DFT (LDA) predicts that the (010) surface of LiTlZnSe2 in C2/m (8.3 Å film) has an electron affinity of 3.28 eV.
SCAN+rVV10 predicts that Ba₂In₂O₅ in C2/m, monoclinic (remark: doubtful: it includes the strain energy of another functional's geometry) has a formation energy of -2.34 eV per atom.
DFT-r2SCAN predicts that a (0 1 0)-oriented surface of In₂La₂Pd in C2/m, monoclinic (6.0 Å thin film) has a computed band gap of 0.00 eV.
DFT-HSE06 predicts that the (010) surface of Ti3Cu2Al4 in C2/m (8.5 Å film) (remark: doubtful: it includes the strain energy of another functional's geometry) has a surface energy of 1.81 J/m².
TASK gives GeS₂ in P4₂/nmc, tetragonal a computed widest gap near the Fermi level of 2.259 eV and a computed gap between filled and empty levels of 2.259 eV. Experiment gives GeS2 (phase not stated) a band gap of 3.4 eV.
DFT-HSE06 predicts that a neutral Nb vacancy defect in Mo₃Nb in P4/mmm, tetragonal (supercell of 32 atoms, under niobium-rich conditions) (remark: doubtful: it includes the strain energy of another functional's geometry) has a formation energy of 5.34 eV.
PET-OMat-S (machine-learned potential) gives InMnMoO₆Sc in R3, rhombohedral an elastic Debye temperature of 417.9 K.
DFT-PBEsol gives MnCo8 in I4/mmm a lowest optical phonon at the zone centre (negative if imaginary) of 161.3 cm⁻¹.
PET-OMat-S (machine-learned potential) predicts that TaVFe2P2 in Pmn21 has a transverse speed of sound in a polycrystal of 3.802 km/s and an elastic Debye temperature of 548.3 K.
DFT-PBEsol gives Cs2NbCl4Br2 in I4/mmm a density of states within about 0.4 eV of the Fermi level of 0.807 states/eV per atom, a shear modulus (Hill average) of 6.49 GPa, a Young's modulus (Hill average) of 16.50 GPa, an elastic constant C11 of 22.83 GPa, an elastic constant C12 of 5.83 GPa and an elastic constant C13 of 8.50 GPa.
r2SCANh gives GeO₅Sc₂ in I4₁/amd, tetragonal a computed band gap of 4.20 eV.
HSE12s gives a (101̄0)-oriented surface of Ag₂CoCu₃ in P3̄m1, trigonal (9.2 Å thin film) (remark: doubtful: the cells may be in different spin or electronic states, so their differences needn't come from the stated change) a density of states within about 0.2 eV of the Fermi level of 0.263 states/eV per atom, a spin polarisation near the Fermi level of 0.73 % and a largest spin moment on one atom of 2.417 μB.
HISS gives a (1 0 0)-oriented surface of ClCuIO₂Sr₂ in I4mm, tetragonal (7.9 Å thin film) a computed band gap of 0.00 eV.
HSEsol predicts that MnZn₄Zr in F4̄3m, cubic has a computed band gap of 0.00 eV.
PET-OMat-S (machine-learned potential) predicts that BiNbZr in Fmmm, orthorhombic has a shear modulus (Hill average) of 16.53 GPa, a Young's modulus (Hill average) of 46.99 GPa, a Poisson's ratio (Hill average) of 0.422, a longitudinal speed of sound in a polycrystal of 3.580 km/s, a transverse speed of sound in a polycrystal of 1.318 km/s and an elastic Debye temperature of 157.0 K.
DFT-PBEsol predicts that a neutral Sc vacancy defect in AlIrSc₂ in P4/mmm, tetragonal (supercell of 32 atoms) has a density of states within about 0.4 eV of the Fermi level of 0.511 states/eV per atom.
mBEEF gives Ni₂Pd₂Zn₃ in R3̄m, rhombohedral a computed band gap of 0.00 eV.
SevenNet-l3i5 (machine-learned potential) gives a substitutional Mn impurity at the Ti site (next to 5 C and 1 N) in CNNbTi in C2/m, monoclinic (1 out of 12) a substitution energy of 2.99 eV.
DFT (LDA) predicts that a (0 1 0)-oriented surface of S₂Si in Pna2₁, orthorhombic (11.6 Å thin film) has an electron affinity of 4.24 eV.
DFT-HSE06 gives SrMgGaGe2 in I-4m2 a density of states within about 0.2 eV of the Fermi level of 0.276 states/eV per atom.
r2SCAN+rVV10 gives a (0 1 0)-oriented surface of CoPt₅ in Cmmm, orthorhombic (17.4 Å thin film) (remark: doubtful: it includes the strain energy of another functional's geometry) a surface energy of 2.33 J/m².
v2-sregTM gives a (001) film of TiTa2W8 (about 14 Å thick (on the ordered crystal's own axes), with Mo for the outermost W) a work function of 3.93 eV.
optPBE-vdW gives the (110) surface of RuB in I41md (7.0 Å film) a work function of 4.54 eV.
DFT-r2SCAN gives a neutral Si-on-Zn antisite in BaSi₂Zn₂ in I4/mmm, tetragonal (supercell of 25 atoms) a mean outward shift of the defect site's first shell of neighbours of -0.050 Å and a largest shift of a host atom of 0.067 Å.
DFT-r2SCAN predicts that the (11-20) surface of InAl3As3Sb in R3m (8.4 Å film) has a computed smallest direct gap of 1.602 eV.
optB88-vdW predicts that a substitutional Ga impurity at the Si site (next to 5 Si, 1 V and 4 W) in Si₄VW in P4/mmm, tetragonal (1 out of 16) has a density of states within about 0.4 eV of the Fermi level of 0.343 states/eV per atom.
DFT-PBEsol gives a neutral N vacancy defect (site 3 of 6) in AlIn₃N₈Sc₄ in Pmm2, orthorhombic (supercell of 32 atoms) (remark: doubtful) a net spin moment of the cell of 0.125 μB and a largest spin moment on one atom of 0.015 μB.
SOGGA gives a substitutional Sn impurity at the Bi site in BiPd₄Pt in C2/m, monoclinic (1 out of 6) a density of states within about 0.4 eV of the Fermi level of 0.834 states/eV per atom.
TM gives the (11-20) surface of RaCd2As2 in P-3m1 (9.1 Å film) an electron affinity of 3.27 eV.
MACE-MPA-0 (machine-learned potential) gives Co₄NiRu₅ in P4/m, tetragonal an elastic constant C44 of 180.6 GPa, a highest zone-centre vibration of the computed cell of 215.4 cm⁻¹, a Poisson's ratio (Hill average) of 0.273, a longitudinal speed of sound in a polycrystal of 6.482 km/s, a transverse speed of sound in a polycrystal of 3.624 km/s and an elastic Debye temperature of 518.8 K.
rev-vdW-DF2 predicts that BiSe₂ in P1̄, triclinic has a volume of 29.4 Å³ per atom.
MACE-MPA-0 (machine-learned potential) predicts that substitutional Sn in hcp Ag in P6₃/mmc, hexagonal (1 out of 36) has a substitution energy of -0.10 eV.